First-principles data

- ZnIrTh (P6̄2m): LAK (remark: doubtful: it includes the strain energy of another functional's geometry) ΔEf -0.86 eV atom⁻¹